Computed values

Hg5SSe2Te2 (R3m), (11-20) facet, 4.4 Å film by GGA-PBEsol => EA 4.01 eV
Ca2ZrTiO6 (C2/m) by SevenNet-l3i5 (machine-learned potential) => incompressibility 161 GPa
C3GeSn4 (P3m1), (11-20) facet, 3.8 Å film by GGA-PBE => EA 4.13 eV
GeSn (P63/mmc), (10-10) facet, 14.2 Å film by GGA-PBE => calculated electronic band gap 0.00 eV
Ti2Pt2SiGe (P-4m2), Cu substituting for Pt, 1 in 8 by PET-OMat-S (machine-learned potential) => substitution energy 2.04 eV
CNNbZr (P4/mmm), (110) facet, 9.0 Å film by LDA => work function Φ 3.35 eV
MoNTa (P4/nmm), O substitutional on N, 1 in 8 by GGA-PBEsol => density of states N(E) averaged over approximately EF ± 0.4 eV 0.286 states/eV per atom
3R-MoS2 (R3m), sheet, 1 layer by HSE => EA 4.02 eV; vs expt.: MoS2 (P63/mmc): electron affinity 4 eV
GeSeSnTe (R3m), (11-20) facet, 4.2 Å film by LDA (remark: doubtful: it includes the strain energy of another functional's geometry) => surface energy γ 0.40 J/m^2
Te2W (Pmn21), atomically thin sheet, 1 layer by LDA => density of states N(E) averaged over approximately EF ± 0.2 eV 0.164 states/eV per atom
4H-SZn, neutral missing S atom (site 2 of 2), 32-atom cell by HSE06@PBE => calculated largest eigenvalue gap in the neighborhood of the Fermi level 2.208 eV, calculated electronic gap between occupied and empty levels 2.208 eV; vs expt.: undoped SZn (4H, P63mc): band gap 3.85 eV
GeSb2Te4 (R-3m), Al substitutional on Ge, 1 in 4 by r²SCAN => substitution energy -1.07 eV